| formula | symmetry | system | theory | remark | specific surface energy [J m⁻²] |
|---|---|---|---|---|---|
| (101̄0)-oriented PbCs₂Cl₆ surface | #164 | 6.3 Å slab | GGA-PBEsol | - | 0.10 |
| (110)-oriented BeCsCl₃ surface | #12 | 7.0 Å slab | PET-OMat-S (machine-learned potential) | - | 0.09 |
| Ag8Ge | I4/mmm | (100) surface, 4.3 Å film | HSE | doubtful: it includes the strain energy of another functional's geometry | 0.91 |
| (111)-oriented Zr₂Hf₆N surface | #225 | 10.3 Å slab | HSE | doubtful: it includes the strain energy of another functional's geometry | 1.88 |
| Y2SnTe4 | C2/m | (001) surface, 13.5 Å film | PET-MAD-S 1.6 (machine-learned potential) | - | 0.86 |
| (001)-oriented In₂Se surface | #63 | 12.0 Å slab | PET-OMat-S (machine-learned potential) | - | 0.10 |
| TiTa8 | I4/mmm | (100) surface, 4.9 Å film | r²SCAN | - | 2.66 |
| Cd3Zn3S4Se2 | C2 | (100) surface, 12.1 Å film | r²SCAN | - | 0.41 |
| YCoGe2 | Cmcm | (100) surface, 8.2 Å film | DFT-LDA | doubtful: it includes the strain energy of another functional's geometry | 1.66 |
| BaCoF6 | R-3m | (11-20) surface, 7.3 Å film | HSE | - | 0.16 |
| (010)-oriented Al₂GaAsSb₂ surface | #8 | 8.5 Å slab | rSCAN | doubtful: it includes the strain energy of another functional's geometry | 0.64 |
| Y4Ru3Ni | I4/mmm | (100) surface, 9.5 Å film | HSE | doubtful: it includes the strain energy of another functional's geometry | 1.62 |
| (100)-oriented MgRb₂ClBr₃ surface | #71 | 7.5 Å slab | HSE12+SOC | doubtful: it includes the strain energy of another functional's geometry | 0.19 |
| (101)-oriented YB₂C₂ surface | #140 | 10.6 Å slab | r²SCAN | - | 1.76 |
| (110)-oriented Ba₂CdAsBi surface | #36 | 9.1 Å slab | r²SCAN | - | 0.63 |
| (101̄0)-oriented D019 AlNi₃ surface | - | 8.7 Å slab | HSE | doubtful: it includes the strain energy of another functional's geometry | 1.82 |
| (100)-oriented PdLaGe₂Si surface | #107 | 8.9 Å slab | GGA-PBEsol | - | 1.00 |
| CaMgS2 | Cmcm | (001) surface, 10.9 Å film | PET-OMat-S (machine-learned potential) | - | 0.28 |
| (101)-oriented RuHf₂ surface | #123 | 12.3 Å slab | GGA-PBEsol | - | 2.48 |
| (100)-oriented Al₂VTi surface | #139 | 5.8 Å slab | r2SCAN+SOC | doubtful: the cells may be in different spin or electronic states, so their differences needn't come from the stated change | 1.76 |
| (112̄0)-oriented Al₃GaAs₂Sb₂ surface | #156 | 8.3 Å slab | HSE | - | 0.51 |
| (112̄0)-oriented NiPdPtFe surface | #160 | 4.0 Å slab | HSE | doubtful: it includes the strain energy of another functional's geometry | 1.67 |
| (101)-oriented Ir₃Hf₂Mg surface | #123 | 9.0 Å slab | PET-OMAD-S (machine-learned potential) | - | 2.43 |
| MgLa2 | Cmcm | (100) surface, 5.7 Å film | GGA-PBEsol | - | 0.88 |